{"formula": "amorphous indium gallium zinc oxide with an atomic ratio of In:Ga:Zn = 5:1:6", "case": "In atom (bonded to 5 O; 2.73 Å from the defect) at interstitial H (charge +1; as a hydroxyl; nearest metals Zn at 2.6 Å, In at 2.7 Å, In at 2.7 Å, In at 2.9 Å and Zn at 2.9 Å)", "xc": "r2SCAN meta-GGA", "remark": "not checked against measurements; a learned potential made the glass; without the cell's charged background, about 0.2 eV higher per unit of positive charge; with the core hole its sign may differ", "ΔE_B(In 1s, initial state) with respect to the pristine-film In average [eV]": 0.09, "initial-state In 1s core-level shift (CLS) from the same atom's binding energy in the pristine structure [eV]": 0.27}
{"formula": "amorphous-phase InGaZnO4", "case": "In atom (bonded to 6 O; 3.07 Å from the defect) at interstitial H (charge -1; as H on metal; nearest metals Ga at 1.6 Å, In at 2.5 Å, In at 2.8 Å, In at 3.1 Å and Ga at 3.2 Å)", "xc": "r2SCAN meta-GGA", "remark": "not checked against measurements; a learned potential made the glass; usually not the lowest form at this charge; without the cell's charged background, about 0.2 eV higher per unit of positive charge; with the core hole its sign may differ", "ΔE_B(In 1s, initial state) with respect to the pristine-film In average [eV]": 0.01, "initial-state In 1s core-level shift (CLS) from the same atom's binding energy in the pristine structure [eV]": 0.07}
{"formula": "amorphous In-Ga-Zn oxide (In:Ga:Zn = 10:1:1)", "case": "In atom (neighbours O at 2.02, 2.09, 2.10 and 2.11 Å; nearest metal Zn at 3.36 Å; 2.11 Å from the defect) at an O vacancy (charge +2; the missing O was bonded to 3 In; nearest metals In at 2.1 Å, In at 2.3 Å, In at 2.5 Å, In at 2.9 Å and In at 3.4 Å)", "xc": "r2SCAN meta-GGA", "remark": "not checked against measurements; a learned potential made the glass; without the cell's charged background, about 0.2 eV higher per unit of positive charge; with the core hole its sign may differ", "ΔE_B(In 1s, initial state) with respect to the pristine-film In average [eV]": 0.76, "initial-state In 1s core-level shift (CLS) from the same atom's binding energy in the pristine structure [eV]": 0.76}
{"formula": "amorphous In2O3", "case": "In atom (with a share of the trapped electrons; neighbours O at 2.08, 2.17, 2.22 and 2.25 Å; nearest metal In at 3.04 Å; 1.56 Å from the defect) at an O vacancy (charge 0; the missing O was bonded to 4 In; nearest metals In at 1.6 Å, In at 1.8 Å, In at 2.4 Å, In at 2.5 Å and In at 3.7 Å)", "xc": "r2SCAN meta-GGA", "remark": "not checked against measurements; a learned potential made the glass; with the core hole its sign may differ", "ΔE_B(In 1s, initial state) with respect to the pristine-film In average [eV]": 0.19, "initial-state In 1s core-level shift (CLS) from the same atom's binding energy in the pristine structure [eV]": 0.56}